compound & system & method & intrinsic atomic orbital (IAO) charge of the Cu atom [e] & IAO fragment charge averaged over the NH$_2$OH ligands [e] & mean net charge per inner-sphere water molecule in the intrinsic atomic orbital basis [e] & charge of the most positive hydrogen atom in the intrinsic atomic orbital basis [e] & spin population on Cu \\
\hline
[Cu(NH$_2$OH)$_3$(H$_2$O)$_3$]²⁺(aq) & octahedral, doublet, ligand bound by 1 O on N and 2 amine N, protonated at O on N ×2 and amine N; ligand, in any protonation state: hydroxylamine & ωB97M-V/SMD//B3LYP-D4 with no outer waters & 1.35 & 0.12 & 0.09 & 0.438 & 0.71 \\